Formula; Symmetry; Functional; Remark; Result
LiCd; Fd-3m; SCAN; doubtful: it includes the strain energy of another functional's geometry; formation enthalpy -0.30 eV per atom
PbCdTe2; No. 166; DFT (PBE); -; mean atomic volume 31.7 Å³/atom